First-principles data

With r2SCAN+rVV10, we obtain for indium-doped tetragonal HfO2 (space group P42/nmc) with In on 6.25% of its cation sites and compensating vacancies on 1.56% of its O sites (in-plane lattice fixed to the polar phase's (111) plane at +2% biaxial strain, most stable orientation of this phase, one Hf30In2O63 special quasirandom structure) (remark: the tetragonal cell is distorted, and is tetragonal only on average) an In effective coordination number of 5.9, an average length of bonds to In of 2.175 Å, a Hf effective coordination number of 6.5, an average length of bonds to Hf of 2.133 Å, an O effective coordination number of 3.3 and an average length of bonds to O of 2.136 Å.